DFT results

Al2CS in I-42d, No. 122, H at an interstitial site by HSE06 -> transition level above valence band (+1/-1) 2.07 eV, transition level below conduction band (+1/-1) 0.45 eV
Si, Ca migration by the interstitial mechanism, diamond-cubic, charge +2 by RPA+ on r²SCAN's orbitals -> migration barrier (in all three dimensions) 1.67 eV